DFT results

compound & symmetry & functional & remark & theoretical smallest direct gap [eV] & measured \\
\hline
cinnabar (HgS) & P3221 & r2SCAN+D3(BJ) & doubtful: two programs disagree under rev-vdW-DF2 & 1.723 & band gap = 2.0 eV (α (cinnabar, hexagonal)) \\